Simulation summary

Compound; Case; Functional; Remark; Vibrational frequency in the harmonic approximation [cm^-1]
α-cristobalite SiO2(101) with 4.9 single silanols per nm²; band of the O-H stretch of hydrogen-bonded OH bonded to Si (one mode per cell) at the reacting site after the step O-H* + HfCp(NMe2)3 → O-Hf(NMe2)3* + CpH, 1.6 nm² cell; DFT (PBEsol); "such values missed their lab check in r2SCAN+rVV10; the product may have lower forms"; 1952